Calculated properties

Compound	Symmetry	Case	Theory	Result
rutile (O2Ti)	-	W_{Ti}, 1-in-8 replacement	PBEsol	lattice constant a 4.629 Å; lattice constant c 2.943 Å; mean distance from the doped site to its 6 nearest neighbours 1.948 Å; change in volume per atom 1.521 %
AuBr	-	S_{Br} in a sheet, 1-in-18 replacement	PBEsol	substitution energy 0.97 eV
(11-20) CMoTi surface	P3m1	6.0 Å slab	PBE	mean distance to the nearest neighbour 2.050 Å; distance between the film's outermost nuclei 4.532 Å; shortest distance between two atoms 1.978 Å
(010) ordered Ge0.5Si0.5O2 surface	Cmmm	12.4 Å slab	PBE0@PBE	electron affinity 4.76 eV
Cl5IMg3	P31m	isolated sheet, thickness 1 layer	r2SCAN+rVV10	theoretical band gap 5.82 eV
AsPSe10Ti2Tl2	Cm	isolated sheet, 2-layer	LDA	ionization energy 5.87 eV
Pt2Si3	P63/mmc	-	LAK	density of states within about 0.4 eV of the Fermi level 0.266 states/eV per atom
(11-20) BeS3Zn2 surface	P3m1	7.3 Å slab	r2SCAN	ionization energy 6.47 eV